compound, symmetry, case, method, remark, result
Ni2AuIn4, "R-3m, no. 166", -, SevenNet-0 (machine-learned potential), -, lowest optical phonon at the zone centre (negative if imaginary) 54.12 cm⁻¹
Zr2NbFe2, Immm, -, r2SCAN meta-GGA, -, lowest optical phonon at the zone centre (negative if imaginary) 86.56 cm⁻¹
carbon disulphide, "P42/mnm, no. 136", -, PET-MAD-S 1.6+D3(BJ) (machine-learned potential), doubtful: it relaxed to a cell whose proportions differ from the given one's by over 8%, lowest optical phonon at the zone centre (negative if imaginary) 55.54 cm⁻¹
ScAgAlSn, Pmmm, -, DFT (PBEsol), -, lowest optical phonon at the zone centre (negative if imaginary) 70.73 cm⁻¹
BaCa3Mg4Sb4H4, "I4mm, no. 107", -, DFT (PBEsol), -, lowest optical phonon at the zone centre (negative if imaginary) 67.21 cm⁻¹
Hf3AlP, "Cmcm, no. 63", -, DFT (PBEsol), -, lowest optical phonon at the zone centre (negative if imaginary) 63.18 cm⁻¹
CsRb2TcO4, "I-4, no. 82", -, DFT (PBEsol), -, lowest optical phonon at the zone centre (negative if imaginary) 46.29 cm⁻¹; mean electronic relative permittivity 3.465; long-wavelength refractive index (mean over directions) 1.861
La2CoCuSi4, Amm2, -, MACE-MPA-0 (machine-learned potential), -, lowest optical phonon at the zone centre (negative if imaginary) 66.82 cm⁻¹
γ-titanium aluminide, -, "ε = +2.25% along [110], all other strain components zero", r2SCAN meta-GGA, -, lowest optical phonon at the zone centre (negative if imaginary) 266.0 cm⁻¹
Ta2W3TiC6, "P4mm, no. 99", -, PET-OMat-S (machine-learned potential), -, lowest optical phonon at the zone centre (negative if imaginary) 70.09 cm⁻¹
Pt4Ru5, I4/mmm, -, PET-OMat-S (machine-learned potential), -, lowest optical phonon at the zone centre (negative if imaginary) 47.54 cm⁻¹
NbRh2Zn, "I4/mmm, no. 139", -, DFT (PBEsol), -, lowest optical phonon at the zone centre (negative if imaginary) 154.3 cm⁻¹; reflectance at 589 nm 56.59 %; refractive index at 589 nm 4.826; extinction coefficient at 589 nm 3.245; refractive index at 193 nm 1.019; extinction coefficient at 193 nm 2.410
TiMnPt2, "P4/mmm, no. 123", -, PET-OMat-S (machine-learned potential), -, lowest optical phonon at the zone centre (negative if imaginary) 93.24 cm⁻¹
Fe5Co2Ge, "I4/mmm, no. 139", -, SevenNet-0 (machine-learned potential), -, lowest optical phonon at the zone centre (negative if imaginary) -90.09 cm⁻¹
C14H10, "P21, no. 4", external pressure of 4 GPa, r2SCAN+D3(BJ), -, lowest optical phonon at the zone centre (negative if imaginary) 42.00 cm⁻¹
NiCo2TiO6, "R3, no. 146", -, r2SCAN meta-GGA, -, lowest optical phonon at the zone centre (negative if imaginary) -246.7 cm⁻¹